r2SCAN predicts that Ga5P3As2 [C2, No. 5] ((010) in-plane biaxial strain of -3%, no out-of-plane cell relaxation) has an avg. NN distance r_NN of 2.332 Å, a distance from phosphorus to the closest atom in its first coordination shell of 2.316 Å and a d_max from P to its first coordination shell of 2.323 Å.
PBEsol gives Al5N3As2 [C2, No. 5] (remark: without LO-TO splitting) an ω_max(Γ) of 621 cm⁻¹.
HSEsol gives Nb4Ru4CN3 [Amm2, No. 38] (remark: doubtful: it includes the strain energy of another functional's geometry) a total-energy difference E − E(ordered I4mm) of -3.645 meV atom⁻¹.
r2SCAN predicts that Li8Se3SO16 [P2, No. 3] has a ΔE_f of -1.63 eV per atom.
r2SCAN gives TiMn2Ga [Fm-3m, No. 225] (remark: doubtful) a density of 6.601 g/cm3, an avg. NN distance r_NN of 2.649 Å, a unit-cell edge length a of 6.117 Å and a ⟨d⟩ from the Mn site to its 8 NNs of 2.649 Å.
PBEsol predicts that Nb4Zn3 [P6/mmm, No. 191] has a ΔE_f of -0.13 eV per atom.
vdW-DF-cx+U+SOC predicts that Yb2H3Br [P-3m1, No. 164] has an electron band mass of 0.40 mₑ.
HSE12+SOC predicts that C3H3FN2O3 [P21/m, No. 11] has a computed band gap of 5.10 eV.
r2SCAN gives Au2Ag6Bi [Immm] a density of 12.26 g/cm3, an avg. NN distance r_NN of 2.854 Å, a unit-cell edge length a of 3.093 Å, a lattice parameter b of 8.894 Å, a unit-cell parameter c of 12.31 Å and a ⟨d⟩ from the Bi site to its 12 NNs of 3.057 Å.
HSE06 gives Ni5In3 [Cmmm, No. 65] ((010) biaxial strain, ε = +1.6%) an atomic volume of 14.1 Å3/atom.
HSE06 gives Cu2HgSiSeS2Te [Cm, No. 8] (+3% [001] uniaxial strain, lateral dimensions fixed) an electron band mass of 0.16 mₑ.
HSE06 gives paramontroseite VO2 [Pnma] (-2.4% biaxial strain in the (010) plane, other dimensions held) a net spin moment of 0.33 μB/atom.
SCAN gives ScNbO4 [I41/amd, No. 141] a ΔE_f of -3.27 eV per atom.
optB88-vdW gives MnV2S6 [C2/m] an electronic density of states near the Fermi level (within about 0.2 eV) of 0.342 states/eV per atom, a spin polarization near the Fermi level of -27.78 % and a maximum local spin moment of 1.436 Bohr magnetons.
SevenNet-0 (machine-learned potential) predicts that Ni3CuIn2 [P3m1] has a bulk modulus B_0 of 124 GPa.
LDA predicts that Mn5Ga [Cmmm, No. 65] ((001) biaxial strain, ε = +1%) has a net spin moment of 0.55 μB/atom.